Calculated properties

Calculations on thortveitite-type dimagnesium diphosphate(110) surface (2 O termination above Mg, from the bulk band edges) with DFT-HSE06 yield an electron affinity (EA) of 1.1 eV.